DFT results

Q: What does HISS give for the (001) surface of CaGeO3 perovskite [Pnma] (5.3 Å film)?
A: The calculated smallest direct gap is 4.954 eV.

Q: What does PET-OMat-S+D3(BJ) (machine-learned potential) give for a sheet of InBr3 [C2/m] (1 layer)?
A: The cleavage energy is 0.18 J/m2.

Q: What does SCAN+rVV10 give for NiAs-type SnIr [P63/mmc, hexagonal]?
A: The density of states within about 0.4 eV of the Fermi level is 0.468 states/eV per atom.

Q: What does TASK give for a neutral Sb vacancy in Ba2Mg2Sb2O [P63/mmc] (42-atom cell) (remark: doubtful)?
A: The net spin moment of the cell is 1.018 μB.

Task: estimate the HSE06 hybrid DFT result for MnScCsBr6(11-20) surface [P312, trigonal] (6.8 Å film).
Answer: net magnetic moment 0.56 μB/atom

Task: estimate the PET-OMAD-S (machine-learned potential) result for InZnRhSr [R3m, rhombohedral].
Answer: formation energy -0.34 eV/atom

Task: estimate the DFT (PBEsol) result for a (010)-oriented film of Zn3Sr2O5 (about 8 Å thick (on the ordered crystal's own axes), with Mg for the outermost Zn).
Answer: calculated band gap 1.80 eV

Task: estimate the DFT (PBEsol) result for the (10-10) surface of Li2NbF6 [P-31m] (4.3 Å film) (remark: doubtful: a missing or small moment may come from starting with too little spin, or none).
Answer: work function 2.71 eV

Q: What does HSE06 hybrid DFT give for the neutral V_Zn defect (site 1 of 7) in Zn7MgSeTe7 [Cm, monoclinic] (32-atom cell) (remark: doubtful: the run may have ended in a false, metastable or unconverged electronic or spin state)?
A: The calculated widest gap near the Fermi level is 1.809 eV and the calculated gap between filled and empty levels is 0.000 eV.

Task: estimate the r2SCAN meta-GGA result for VTi3 [Cmcm, orthorhombic].
Answer: calculated band gap 0.00 eV

Q: What does optPBE-vdW give for the Sb_Ge defect in GaMo4GeC2 [P-6m2, hexagonal] (1 in 4) (remark: doubtful: it includes the strain energy of another functional's geometry)?
A: The substitution energy is 0.90 eV.

Task: estimate the r2SCAN meta-GGA result for AlTa8 [C2/m, monoclinic].
Answer: calculated band gap 0.00 eV

Q: What does SCAN+rVV10 give for the neutral Ga_i defect in Ga3In4Sb7 [I-4m2, tetragonal] (28-atom cell, from the pure elements) (remark: doubtful: it includes the strain energy of another functional's geometry)?
A: The formation energy is 1.50 eV.

Q: What does r2SCAN meta-GGA give for MgCa3S3O [Amm2, orthorhombic]?
A: The density is 2.539 g/cm³, the mean distance to the nearest neighbour is 2.350 Å, the lattice constant a is 3.938 Å, the lattice constant b is 10.13 Å, the lattice constant c is 8.415 Å and the mean distance from O to its 6 nearest neighbours is 2.725 Å.

Task: estimate the PET-OMat-S (machine-learned potential) result for Ti substituting for Mo in MoP2 [Cmc21] (1 in 12).
Answer: substitution energy -0.68 eV

Task: estimate the r2SCAN meta-GGA result for IrMg2Ca [Cmcm, orthorhombic].
Answer: lattice constant a 4.242 Å, lattice constant b 10.35 Å, lattice constant c 8.025 Å, density 5.296 g/cm³, mean distance to the nearest neighbour 2.782 Å and shortest distance between two atoms 2.708 Å